Calculated properties

Wadsley–Roth Nb9O21(PO4) (space group I-4) by r²SCAN -> powder d_eff 0.74 pm/V, maximum second-order NLO coefficient d for co-polarized fundamental and SH waves 1.01 pm/V, nonlinear optical Miller delta δM 0.012 pm/V
NiAs-type titanium monoarsenide by r²SCAN (remark: without LO-TO splitting) -> maximum zone-center phonon frequency (no LO-TO splitting) 272 cm-1
triclinic InGa3O6 (space group P-1), electron carriers by HSE06+SOC -> S at carrier concentration 1e+18 cm⁻³ and T = 600 K -411 μV K⁻¹, S at carrier concentration 1e+19 cm⁻³ and T = 600 K -220 μV K⁻¹, S at carrier concentration 1e+20 cm⁻³ and T = 600 K -74 μV K⁻¹
orthorhombic FeAlO3 (space group Pna21) by r2SCAN+U -> shortest Al–O bond length 1.75 Å, shortest Fe–O bond length 1.87 Å